{"compound": "CdMn3S4", "space_group": "P-3m1", "system": "1.5 GPa", "method": "PBE", "largest local magnetic moment (spin contribution) [μB]": 4.131, "density of states within about 0.2 eV of the Fermi energy [states/eV per atom]": 0.050, "spin polarisation near the Fermi level [%]": 1.97}
{"compound": "Ti3V3Al2C4", "space_group": "P3m1", "system": "at the lattice parameters of Ti3Nb3Al2C4", "method": "PBE", "density of states within about 0.4 eV of the Fermi energy [states/eV per atom]": 0.458}
{"compound": "CuAu-ordered Ga0.5Al0.5N", "system": "uniaxially strained by -2% along [001]", "method": "PET-OMat-S (machine-learned potential)", "lowest q = 0 optical phonon frequency ν_opt (minus sign if imaginary) [cm-1]": 255.0}
{"compound": "NbMo2ReS8", "space_group": "P-6m2", "system": "biaxially strained by -2.25% in the (0001) plane", "method": "PBE+D3(BJ)", "density of states within about 0.4 eV of the Fermi energy [states/eV per atom]": 0.408, "largest local magnetic moment (spin contribution) [μB]": 0.009, "ΔE vs. the undeformed cell [meV atom⁻¹]": 13.03, "average in-plane stress (tensile positive) [GPa]": -4.740}